{"compound": "tetragonal Nb3V3C5N", "space_group": "P4/mmm, no. 123", "method": "MACE-MPA-0 (machine-learned potential)", "volume [Å³/atom]": 10}